DFT results

When cubic MnBaKH6 (space group F-43m) is calculated with r2SCAN, the ΔH_f is -0.34 eV atom⁻¹.
When monoclinic PaBeCsSe4 (space group P2_1/m) is calculated with r²SCAN+rVV10, the ΔH_f is -1.41 eV atom⁻¹.
When cubic MnHf (space group Pm-3m) is calculated with r2SCAN, the ΔH_f is 0.00 eV atom⁻¹.
We ran r²SCAN+rVV10 on rhombohedral ZrLa3K3S8 (space group R-3m) and found that its ΔH_f is -2.11 eV atom⁻¹.
We ran r²SCAN+rVV10 on Tl5In3Se8 (space group P-42m) and found that its ΔH_f is -0.59 eV atom⁻¹.
We ran r²SCAN+U on triclinic V6Cu7O19 (space group P-1) and found that its ΔH_f is -1.75 eV atom⁻¹.
We ran r2SCAN on Ti5Co4Pd (space group P4/mmm) and found that its ΔH_f is -0.42 eV atom⁻¹.
We ran r2SCAN on tetragonal IrRhV2 (space group P4/mmm) and found that its ΔH_f is -0.48 eV atom⁻¹.
We ran r²SCAN+rVV10 on triclinic Ag2BaSbCl8 (space group P-1) and found that its ΔH_f is -1.30 eV atom⁻¹.
When triclinic OsCu2RbCl8 (space group P-1) is calculated with r²SCAN+rVV10, the ΔH_f is -0.99 eV atom⁻¹.
When hexagonal URbSe2 (space group P6_3/mmc) is calculated with r²SCAN+rVV10, the ΔH_f is -1.61 eV atom⁻¹.
We ran r2SCAN on tetragonal ordered Ba0.8Sr0.2 (space group I4/m) and found that its ΔH_f is 0.00 eV atom⁻¹.